DFT results

We ran HSE12+SOC on a thin film exposing the (101) face of Mg$_{2}$HfZn$_{3}$ (approx. thickness: 12 Å, orientation: {310} (parent cubic basis), substitution: Li for outermost Mg) and found that its DOS near E$_{F}$ (about ±0.2 eV) is 0.361 states/eV per atom. When monoclinic TcPdO$_{4}$ (space group P2$_{1}$/c) is calculated with PBEsol, the DOS near E$_{F}$ (about ±0.4 eV) is 0.536 states/eV per atom. When a (010)-oriented surface of orthorhombic PdAu$_{4}$Al (space group Amm2) (thickness t = 6.0 Å) is calculated with r2SCAN (remark: doubtful), the DOS near E$_{F}$ (about ±0.2 eV) is 0.256 states/eV per atom. When Lu at the Ir position in CoSb2-type IrN$_{2}$ (1-in-12 replacement) is calculated with RS-DDH, the computed largest energy gap near the Fermi level is 0.244 eV and the computed energy gap between occupied and unoccupied states is 0.244 eV. When Nb at the Ti position (site 4 of 4) in tetragonal Ti$_{8}$CN$_{4}$ (space group P$\bar{4}$m2) (1-in-16 replacement) is calculated with r²SCAN+SOC, the substitution energy E$_{sub}$ is 0.71 eV. When Al at the Mg position (11-fold site) in hexagonal Mg$_{9}$Si$_{5}$ (space group P6$_{3}$/m) (1-in-18 replacement) is calculated with PBEsol, the substitution energy E$_{sub}$ is 0.75 eV. We ran r2SCAN on monoclinic Ga$_{3}$Al$_{3}$N$_{5}$P (space group Pm) and found that its a is 5.622 angstrom, its b-axis lattice constant is 3.258 angstrom and its c-axis length is 8.004 angstrom. When a (010)-oriented surface of orthorhombic MnFeB$_{2}$ (space group Amm2) (thickness t = 7.2 Å) is calculated with r2SCAN, the nearest-neighbor distance averaged over all atoms is 1.951 angstrom, the distance between the top and bottom atomic planes of the slab is 5.901 angstrom and the shortest interatomic distance is 1.715 angstrom. We ran r²SCAN+rVV10 on a neutral Ga vacancy (next to 5 Ga, 2 La and 5 Zn) in monoclinic LaZn$_{5}$Ga$_{7}$ (space group C2) (supercell size: 26 atoms) and found that its DOS near E$_{F}$ (about ±0.4 eV) is 0.320 states/eV per atom. When BaPdIn (space group P-62m) is calculated with PBEsol, the wavenumber of the lowest-lying optical phonon at the Brillouin zone centre (negative if imaginary) is 48.91 1/cm. When a (100)-oriented surface of orthorhombic Sr$_{2}$IrO$_{3}$ (space group Immm) (thickness t = 7.3 Å) is calculated with r2SCAN, the E$_{vac}$ − E$_{F}$ is 2.28 eV. When Hf substituting for Ti in ZrTi2H4 (space group Fd-3m) (1 in 16) is calculated with PBEsol, the substitution energy E$_{sub}$ is 0.38 eV. We ran PBEsol on rhombohedral RhPt$_{4}$ (space group R$\bar{3}$m) and found that its DOS near E$_{F}$ (about ±0.4 eV) is 1.531 states/eV per atom. We ran HSE06 on Ga at the Cd position in tetragonal Cd$_{2}$SnSiAs$_{4}$ (space group I$\bar{4}$2m) (1-in-8 replacement) and found that its DOS near E$_{F}$ (about ±0.4 eV) is 0.123 states/eV per atom. When a (110)-oriented surface of tetragonal MgRh$_{5}$Zn$_{4}$ (space group P4/mmm) (thickness t = 6.4 Å) is calculated with r2SCAN, the surface energy per unit area is 1.86 J m-2. We ran r2SCAN on the (110) surface of IrNi5Zn4 (space group P4/mmm) (5.6 Å film) and found that its computed band gap is 0.00 eV.